Calculated properties

At the linear response in r2SCAN level, Y4ThAs5 (Immm) shows an electron-phonon coupling λ of 0.17.
At the linear response in r2SCAN level, Y3PdAl3Ge2 (P-62m) shows an electron-phonon coupling λ of 0.46.
At the linear response in PBEsol level, ZrGe2 (Cmcm) shows an electron-phonon coupling λ of 0.30.
At the linear response in r2SCAN level, Y5ZnS4 (I4/m) shows an electron-phonon coupling λ of 0.24.
According to linear response in r2SCAN, Au2HgIn2Sn (R3m) has an electron-phonon coupling λ of 0.59.
At the linear response in r2SCAN level, Zr2NiGa3 (Cm) shows an electron-phonon coupling λ of 0.36.
At the linear response in r2SCAN level, La3B2N4 (Immm) shows an electron-phonon coupling λ of 0.20.
At the linear response in r2SCAN level, SrZn5 (P6/mmm) shows an electron-phonon coupling λ of 0.49.
At the linear response in r2SCAN level, PrAgAs2 (Pnma) shows an electron-phonon coupling λ of 0.19.
According to linear response in r2SCAN, Sr4GaSi3 (Pmm2) has an electron-phonon coupling λ of 0.19.
According to linear response in r2SCAN, MoAlSi (P3212) has an electron-phonon coupling λ of 0.40.
According to linear response in r2SCAN, ScTi2N3 (Immm) has an electron-phonon coupling λ of 0.55.